triclinic C12H16BN6NaS3 in #2 by r²SCAN+rVV10 => B 2p electron count per atom (filled states) 1.8, boron 2p band centre (filled states only, valence band top at zero) -5.67 eV, C 2p electron count per atom (filled states) 2.7, carbon 2p band centre (filled states only, valence band top at zero) -6.12 eV, N 2p electron count per atom (filled states) 3.3, nitrogen 2p band centre (filled states only, valence band top at zero) -6.59 eV
monoclinic Sc6GeAs2Se3 in #12 by r²SCAN => Sc 3d electron count per atom (filled states) 1.8, occupied Sc 3d band center relative to the Fermi level -3.11 eV, Ge 4s electron count per atom (filled states) 1.4, occupied Ge 4s band center relative to the Fermi level -8.77 eV, Ge 4p electron count per atom (filled states) 3.4, occupied Ge 4p band center relative to the Fermi level -2.20 eV